{"formula": "Ti3MnC2As2", "sg": "#156", "xc": "r2SCAN", "average Bader charge of Ti [e]": 1.60, "average Bader charge of Mn [e]": 0.97, "average Bader charge of C [e]": -1.84, "average Bader charge of As [e]": -1.03}
{"formula": "MgH2Se2O8", "sg": "P21/c", "xc": "r2SCAN", "electron DOS mass m_de [m_e]": 0.62, "N_C (300 K) [per cm³]": 1.2e+19, "energy of the next conduction band above the lowest one [eV]": 1.14, "m_h* [m_e]": 4.2, "hole density-of-states effective mass [m_e]": 4.6, "valence band effective density of states N_v at 300 K [per cm³]": 2.5e+20}
{"formula": "TaRhCu", "sg": "#44", "xc": "r2SCAN", "B_0 [GPa]": 230}
{"formula": "Hf2Zn3Ga", "sg": "Fmmm", "xc": "r2SCAN", "remark": "metallic, and in good metals electrons carry most of the heat", "bulk modulus divided by modulus of rigidity": 1.46, "longitudinal wave velocity [km s⁻¹]": 4.80, "shear sound velocity [km s⁻¹]": 2.87, "mean sound speed [km s⁻¹]": 3.18, "Θ_D [K]": 372, "minimum lattice thermal conductivity κ_min [W/m-K]": 0.90}
{"formula": "Ca3Pt2Si4", "sg": "#12", "xc": "r2SCAN", "average Bader volume of Ca [Å³]": 13.8, "average Bader volume of Pt [Å³]": 29.4, "average Bader volume of Si [Å³]": 20.5}
{"formula": "K2TlAgBr5", "sg": "#36", "xc": "r2SCAN+rVV10", "total magnetic moment per atom [μB per atom]": 0.0}
{"formula": "WSi", "sg": "P213", "xc": "r2SCAN", "bare plasma frequency ω_pl [eV]": 4.11, "rms electron group velocity at E_F [×10⁵ m/s]": 4.26, "ρ_0 × λ [×10⁻¹⁶ Ω m²]": 12.6}
{"formula": "FeCoPt", "sg": "#194", "xc": "r2SCAN with spin–orbit coupling", "magnetocrystalline anisotropy constant [MJ/m³]": -10.9, "magneto-crystalline anisotropy energy E_MCA [meV per magnetic atom]": -1.3, "spin-only magnetisation [T]": 1.56}
{"formula": "Sr2Cu2O5", "sg": "#46", "xc": "r2SCAN", "B_0 [GPa]": 107}
{"formula": "Cs3Dy2TmSe6", "sg": "#12", "xc": "r2SCAN+rVV10 shifted to the HSE06 gap", "long-wavelength refractive index": 2.28, "electronic dielectric constant": 5.22, "refractive index at 589 nm": 2.42, "optical birefringence (λ → ∞)": 0.066, "optical birefringence at 589 nm": 0.093, "Abbe value": 11}
{"formula": "Na2Ba6Ru2V2O17", "sg": "#194", "xc": "r2SCAN", "shortest V–O distance [Å]": 1.69, "shortest Ru–O distance [Å]": 1.88, "shortest Na–O distance [Å]": 2.26, "shortest Ba–O distance [Å]": 2.62}
{"formula": "ordered Cu4Se0.5S2.5", "sg": "#216", "xc": "r2SCAN", "V_zz(Se) [×10²¹ V/m²]": 0.00}